Calculations on Ge on Ga's site next to a vacancy of N in wurtzite GaN in P63mc (charge +1, spin 1/2, about C3v symmetry, nucleus: Ga with 4 N at 1.94 to 1.97 Å, 3.23 Å from the atom with the most spin, mean of 3 alike) with HSE06 (remark: the isotropic part lacks core polarization) yield a ⁶⁹Ga isotropic hyperfine coupling of 33.9 MHz and an anisotropic part (A∥ − a_iso)/2 of the ⁶⁹Ga hyperfine interaction of 3.68 MHz.
With r²SCAN on HSE06 geometries, we obtain for a Tc atom occupying a Ga lattice site in monoclinic Ga2O3 (charge +2, spin 1, on the Ga site with 6 O at a mean 2.00 Å, about C1 symmetry, nucleus: Ga with 4 O at 1.81 to 1.93 Å, 3.4 Å from the atom with the most spin) (remark: the isotropic part lacks core polarization; in a test radical the isotropic part was over 25% off the all-electron value) a ⁶⁹Ga isotropic hyperfine coupling of 32.0 MHz and an anisotropic part (A∥ − a_iso)/2 of the ⁶⁹Ga hyperfine interaction of 2.33 MHz.